Computed values

rVV10 run on La3 Si2 in P4/mbm finished: magnetic moment = 0.06 μB/atom
optB86b-vdW run on cubic FeGe finished: magnetic moment = 0.52 μB/atom; vs experiment: saturation moment per atom = 0.5 μB (B20, bulk, field-saturated helimagnet)
r2SCANh run on HoFeO3 in Pnma (remark: in its own antiferromagnetic order; 4f moments left out) finished: magnetic moment = 0.00 μB/atom; vs experiment: saturation moment per atom = 0.0082 μB (orthoferrite, in a saturating field, weak ferromagnetic moment of canted antiferromagnet)
RPBE run on monoclinic Bi₃FeMo₂O₁₂ (remark: in its own antiferromagnetic order) finished: magnetic moment = 0.00 μB/atom
r2SCANh run on K2NiF4-type Sr₂RuO₄ (remark: in its own antiferromagnetic order) finished: magnetic moment = 0.00 μB/atom
optB86b-vdW run on B2 ZrRu finished: magnetic moment = 0.00 μB/atom
optB86b-vdW run on tephroite (Mn₂SiO₄) (remark: in its own antiferromagnetic order) finished: magnetic moment = 0.00 μB/atom
BLYP run on Br2 Cu1 O2 Sr2 in I4/mmm (remark: it relaxed far from the starting structure) finished: magnetic moment = 0.00 μB/atom
HSEsol run on Cu2 In1 Mn1 in Fm3̄m finished: magnetic moment = 1.10 μB/atom; vs experiment: saturation moment per atom = 0.988 μB (L21, spontaneous magnetisation at 4.2 or 5 K)
PBE0 run on B2 HfCo finished: magnetic moment = 0.48 μB/atom
vdW-DF-cx run on Ir1 Si3 in P6₃mc finished: magnetic moment = 0.00 μB/atom
optB86b-vdW run on A15 Ti₃Ir in Pm3̄n finished: magnetic moment = 0.00 μB/atom